Computed values

At the r2SCAN+U level, As1 F6 Fe1 in R3 shows a formation energy from the elements of -2.29 eV atom⁻¹.
According to r²SCAN, I2 Mg9 Se8 in P3̄m1 has a formation energy from the elements of -1.40 eV atom⁻¹.
According to r2SCAN+rVV10, In3 Nb1 Te4 in I4̄3m has a formation energy from the elements of -0.24 eV atom⁻¹.
According to r²SCAN, Ag1 Li3 Pd2 in P3̄m1 has a formation energy from the elements of -0.30 eV atom⁻¹.
At the r²SCAN level, O4 Se1 Te1 in Ima2 shows a formation energy from the elements of -0.90 eV atom⁻¹.
According to r²SCAN, Al1 N2 P1 in P2₁ has a formation energy from the elements of -0.85 eV atom⁻¹.
At the rev-vdW-DF2 level, Pb2HgO2Br2 in C2/m shows a formation energy from the elements of -0.96 eV atom⁻¹.
According to HSE, Bi1 In1 Na4 O6 in C2 has a formation energy from the elements of -1.48 eV atom⁻¹.
At the r²SCAN level, H1 Nb1 O5 Ti1 in Pnma shows a formation energy from the elements of -2.69 eV atom⁻¹.
At the r2SCAN+rVV10 level, N1 O2 Ti2 in P3̄m1 shows a formation energy from the elements of -2.70 eV atom⁻¹.
According to r2SCAN+rVV10, Cd1 K2 Sb2 Sr1 in Pmc2₁ has a formation energy from the elements of -0.78 eV atom⁻¹.
According to r²SCAN, CaMgPt in Pnma has a formation energy from the elements of -0.87 eV atom⁻¹.
At the r2SCAN+rVV10 level, Cu6 O12 Sr5 Th1 in C2/m shows a formation energy from the elements of -2.15 eV atom⁻¹.
At the r2SCAN+rVV10 level, Ga1 Nb1 O6 Sr2 in I4/m shows a formation energy from the elements of -3.05 eV atom⁻¹.
According to r²SCAN, Cl3 H20 N3 Si4 in P2 has a formation energy from the elements of -0.37 eV atom⁻¹.
According to r²SCAN, As1 Ba2 F2 Mn2 Sb1 in Pmma has a formation energy from the elements of -2.15 eV atom⁻¹.
According to r²SCAN, B2 Mg1 S4 in I4̄ has a formation energy from the elements of -0.79 eV atom⁻¹.
According to r²SCAN, ZnSnS2 in Pbca has a formation energy from the elements of -0.69 eV atom⁻¹.
According to r²SCAN, Ca1 La1 N2 Ni2 in P4̄m2 has a formation energy from the elements of -0.87 eV atom⁻¹.
According to r²SCAN, Hf1 Lu1 Re1 W3 in R3m has a formation energy from the elements of -0.15 eV atom⁻¹.
At the r2SCAN+rVV10 level, Cs6 In1 Pb8 in R3̄ shows a formation energy from the elements of -0.30 eV atom⁻¹.
At the r2SCAN+D4 level, Ac1 Bi1 Te1 in P4/nmm shows a formation energy from the elements of -1.44 eV atom⁻¹.
At the r²SCAN level, HgNbO3 in P21/c shows a formation energy from the elements of -2.10 eV atom⁻¹.
At the HSE level, Ge2 O6 Sn1 in P3̄1m shows a formation energy from the elements of -1.67 eV atom⁻¹.